DFT results

Compound, Space group, Functional, Electron-phonon resistivity at 300 K [μΩ·cm]
AuLi2Pd, P4/mmm, r²SCAN, 4.1